PET-MAD-S 1.6 (machine-learned potential) run on triclinic In₃PSe₂Te₂Zn in No. 1 finished: volume per atom = 29.6 Å3/atom
optB88-vdW run on MgHgSiGeAs4 in I-4 finished: frequency of the highest optical mode at Γ in the computed cell = 349.5 cm⁻¹, energy relative to the composition-weighted average of MgHgSi₂As₄ and MgHgGe₂As₄ in their I4̄ forms = -0.284 meV/atom
HSE06+BSE run on YGaF6 in Fm-3m, -2% biaxial strain in the (001) plane finished: Eb^exc of the direct-exciton ground state = 2.107 eV, EX (lowest bright state) = 7.474 eV, refractive index at 589 nm including excitonic effects = 1.486
r2SCAN+rVV10 run on TiSnPt2Se8 in P2/m (remark: without LO-TO splitting) finished: highest Γ-point phonon frequency = 243 cm⁻¹